Simulation summary

ordered Ga0.8Al0.2P [I-4, tetragonal] was studied in PBEsol, where its hole mass (harmonic mean over directions) equals 0.226 m_e.